Computed values

W_Cu in Cu(111) (site depth 4.1 Å); r²SCAN+rVV10 on rescaled rev-vdW-DF2 geometries (remark: the same calculation in rev-vdW-DF2 missed its lab check on pure metals); reaction energy ΔE for host + W(s) → W-substituted host + Cu(s): 2.36 eV
substitutional C atom in the top layer of Mo(100), relaxed C position: off-site; BEEF-vdW on rescaled rev-vdW-DF2 geometries (remark: the same calculation in rev-vdW-DF2 missed its lab check on pure metals; metastable, as the impurity lies lower away from the site); ΔE<sub>f</sub>(C_Mo) vs. CH<sub>4</sub>(g) − 2 H<sub>2</sub>(g) and solid Mo: 1.01 eV; segregation energy relative to the equivalent site 4.6 Å below the surface (negative if this site is favored): -2.86 eV